Computed values

We ran mBEEF on Mg2SrO3 (P-3m1) and found that its ΔH$_{f}$ is -2.77 eV atom⁻¹.

When Zr$_{3}$AgAl$_{3}$Si$_{2}$ (P$\bar{6}$2m) is calculated with PET-OMat-S (machine-learned potential), the Hill-averaged shear modulus G$_{H}$ is 34.86 GPa, the Young's modulus (Voigt–Reuss–Hill average) is 95.36 GPa, the stiffness matrix element C11 is 151.5 GPa, the stiffness matrix element C12 is 119.6 GPa, the stiffness matrix element C13 is 89.84 GPa and the stiffness matrix element C33 is 178.0 GPa.